{"formula": "orthorhombic Ho2Ni2Al", "sg": "Immm", "case": "(001) slab", "xc": "RPBE", "RPBE E_ads(N2, molecular) [eV]": -0.28}
{"formula": "orthorhombic La2FeSn4", "sg": "Amm2", "case": "(001) slab", "xc": "RPBE", "RPBE E_ads(N2, molecular) [eV]": -0.15}
{"formula": "PrPdSn", "sg": "Pnma", "case": "(101) surface", "xc": "RPBE", "RPBE E_ads(N2, molecular) [eV]": -0.17}
{"formula": "tetragonal Zr10ReSb5", "sg": "I422", "case": "(110) slab", "xc": "RPBE", "RPBE E_ads(N2, molecular) [eV]": -3.17}
{"formula": "monoclinic Y3RhGa3", "sg": "C2/m", "case": "(20-1) slab", "xc": "RPBE", "RPBE E_ads(N2, molecular) [eV]": -0.68}
{"formula": "tetragonal Sm2CoGa8", "sg": "P4/mmm", "case": "(001) slab", "xc": "RPBE", "RPBE E_ads(N2, molecular) [eV]": -0.17}
{"formula": "orthorhombic Sr2NiGe3", "sg": "Fmmm", "case": "(111) slab", "xc": "RPBE", "RPBE E_ads(N2, molecular) [eV]": -0.11}
{"formula": "cubic Sr3GaO", "sg": "Pm-3m", "case": "(100) slab", "xc": "RPBE", "RPBE E_ads(N2, molecular) [eV]": -0.29}